Calculated properties

crystal; symmetry; system; functional; remark; result
Hf₃PbO₈; #215; -; r²SCAN+SOC; -; mean atomic volume 11.3 Å^3/atom
TiRh₃; #221; -3% uniaxial strain along [001]; WC; -; "N(E) within ~0.2 eV of EF 0.938 states/eV per atom; average vF 4.002 10⁵ m/s"
CaTlO₆Br; #149; on the lattice of CaTlO6I; GAM; -; frequency of the lowest Γ-point optical mode (negative values denote imaginary frequencies) 60.02 cm⁻¹
SnSi₂O₆; #46; -; DFT-HSE06; -; calculated E_gap 5.32 eV
ZrHfS₃Se; #156; -; DFT-HSE06; doubtful: it includes the strain energy of another functional's geometry; formation enthalpy -1.69 eV/atom
Sr₂Ca₂Bi₂S; #139; -; DFT-HSE06; -; mean atomic volume 34.0 Å^3/atom
TaMo₄; #139; -; DFT-r2SCAN; -; mean atomic volume 16.1 Å^3/atom
Al₃B₂NAs₄; #160; -; DFT-r2SCAN; -; N(E) within ~0.2 eV of EF 0.036 states/eV per atom
Au8Sn; I4/mmm; -; DFT-HSE06; -; mean atomic volume 18.1 Å^3/atom
ilmenite-type zinc tin trioxide; #148; -; DFT-PBEsol; -; "frequency of the lowest Γ-point optical mode (negative values denote imaginary frequencies) 113.2 cm⁻¹; average high-frequency dielectric constant 4.854; long-wavelength index of refraction (isotropic average) 2.203; birefringence (ne − no) -0.072"
Cd₂Zn₃S₂Se₃; #44; +1.5% biaxial strain in the (001) plane, other dimensions held; DFT-r2SCAN; -; static k value 10.0
WTaNbMo3; Cmm2; -; rev-vdW-DF2; -; formation enthalpy -0.07 eV/atom